DFT results

Formula	Symmetry	System	Functional	Result
YSc3AlN5	Imm2	-	DFT (PBEsol)	onset energy of strong light absorption (abs. coeff. 10/μm) 1.530 eV; R at 589 nm 32.73 %; 589 nm refractive index 3.339; imaginary part of the refractive index at 589 nm 1.013; 193 nm refractive index 2.637; imaginary part of the refractive index at 193 nm 1.517
cadmium iodide (CdI3)	#5	ε_biax = +2.4% in the (100) plane, all other strains zero	mBEEF	onset energy of strong light absorption (abs. coeff. 10/μm) 2.608 eV; R at 589 nm 18.11 %; 589 nm refractive index 2.482; imaginary part of the refractive index at 589 nm 0.000; 193 nm refractive index 2.114; imaginary part of the refractive index at 193 nm 0.526
Bi2CN2O2	#164	-	DFT (r2SCAN)	onset energy of strong light absorption (abs. coeff. 10/μm) 2.845 eV; R at 589 nm 21.39 %; 589 nm refractive index 2.721; imaginary part of the refractive index at 589 nm 0.000; 193 nm refractive index 1.618; imaginary part of the refractive index at 193 nm 1.697
orthorhombic perovskite YScO3	-	uniaxially strained by -1% along [001]	DFT (r2SCAN)	onset energy of strong light absorption (abs. coeff. 10/μm) 5.448 eV; R at 589 nm 12.90 %; 589 nm refractive index 2.121; imaginary part of the refractive index at 589 nm 0.000; 193 nm refractive index 2.854; imaginary part of the refractive index at 193 nm 0.987
nickel selenide (Ni2Se3)	#63	at the lattice parameters of Pd2Se3	hybrid DFT (HSE06)	onset energy of strong light absorption (abs. coeff. 10/μm) 1.923 eV; R at 589 nm 43.72 %; 589 nm refractive index 4.599; imaginary part of the refractive index at 589 nm 1.156; 193 nm refractive index 1.907; imaginary part of the refractive index at 193 nm 1.471
Sc6TeO12	#148	at a pressure of 8 GPa	GW (G₀W₀@PBE)	onset energy of strong light absorption (abs. coeff. 10/μm) 6.807 eV; R at 589 nm 10.87 %; 589 nm refractive index 1.984; imaginary part of the refractive index at 589 nm 0.000; 193 nm refractive index 2.474; imaginary part of the refractive index at 193 nm 0.100
Pb2ZnGe2O7	#113	at a pressure of 6 GPa	hybrid DFT (HSE06)	onset energy of strong light absorption (abs. coeff. 10/μm) 4.873 eV; R at 589 nm 11.58 %; 589 nm refractive index 2.031; imaginary part of the refractive index at 589 nm 0.000; 193 nm refractive index 2.341; imaginary part of the refractive index at 193 nm 0.703
K2AuCuTe2	C2/m	-	hybrid DFT (HSE06)	onset energy of strong light absorption (abs. coeff. 10/μm) 2.393 eV; R at 589 nm 23.27 %; 589 nm refractive index 2.864; imaginary part of the refractive index at 589 nm 0.005; 193 nm refractive index 1.688; imaginary part of the refractive index at 193 nm 1.702
La2PbI2	R-3m	+1% biaxial strain in the (001) plane, other dimensions held	GW (G₀W₀@r2SCAN)	onset energy of strong light absorption (abs. coeff. 10/μm) 1.042 eV; R at 589 nm 26.39 %; 589 nm refractive index 2.491; imaginary part of the refractive index at 589 nm 1.161; 193 nm refractive index 1.644; imaginary part of the refractive index at 193 nm 1.653
tungsten aluminum indium oxide (W2AlInO8)	#8	-	DFT (PBEsol)	onset energy of strong light absorption (abs. coeff. 10/μm) 2.951 eV; 589 nm refractive index 2.736; imaginary part of the refractive index at 589 nm 0.124; 193 nm refractive index 1.876; imaginary part of the refractive index at 193 nm 0.784
copper niobium oxide (CuNbO3)	#14	-	evGW@r2SCAN	onset energy of strong light absorption (abs. coeff. 10/μm) 2.077 eV; R at 589 nm 30.86 %; 589 nm refractive index 3.418; imaginary part of the refractive index at 589 nm 0.506; 193 nm refractive index 2.536; imaginary part of the refractive index at 193 nm 1.263
CsCaSbCl6	#149	-	revTPSS	onset energy of strong light absorption (abs. coeff. 10/μm) 3.722 eV; R at 589 nm 9.607 %; 589 nm refractive index 1.898; imaginary part of the refractive index at 589 nm 0.000; 193 nm refractive index 0.408; imaginary part of the refractive index at 193 nm 0.739